Simulation summary

Calculations on La3Mg2Pd4 (space group C2/m) with r²SCAN yield an intensity reflection coefficient at 450 nm of 41 %, an intensity reflection coefficient at 550 nm of 51 %, an intensity reflection coefficient at 633 nm of 58 % and an intensity reflection coefficient at 650 nm of 58 %.
With r2SCAN shifted to the HSE06 gap, we obtain for In₃Na₄O₈Pd (space group C2/m, No. 12) a refractive index approximately perpendicular to (001) at a wavelength of 589 nm of 2.02, a refractive index n_b at 589 nm of 2.19 and a principal refractive index at 589 nm (7° from a) of 2.34.
Calculations on In₅Mg₆Zn (space group P2/m, No. 10) with r²SCAN yield an interband contribution to ε_2 at 0.5 eV of 35, an interband contribution to ε_2 at 0.75 eV of 13, an interband contribution to ε_2 at 1 eV of 13, an interband contribution to ε_2 at 1.25 eV of 35, an interband contribution to ε_2 at 1.5 eV of 20 and an interband contribution to ε_2 at 2 eV of 33.
Calculations on MgS (space group Pmmn, No. 59) with r²SCAN yield an E(VB) − E(VB−1) of 0.00 eV.